First-principles data

| crystal | symmetry | system | functional | result | expt. |
|---|---|---|---|---|---|
| A-type La2O3 | - | +1% uniaxial strain along [0001] | GGA-PBE | ε_s 31.4 | unstrained La2O3 (hexagonal, P-3m1): static permittivity 30 |
| Ga2AsCl | #31 | - | HSE06@PBE | computed direct band gap 1.663 eV | - |
| Ni4GeSi3 | #146 | - | SevenNet-0 (machine-learned potential) | bulk modulus B_0 173 GPa | - |
| Ag6InSn | #123 | +1% uniaxial strain along [001] | GGA-PBEsol | mean density of states in a window of roughly ±0.2 eV centred on E_F 0.307 states/eV per atom; ΔE vs. the undeformed cell 0.234 meV per atom; tension-positive uniaxial stress 0.358 GPa | - |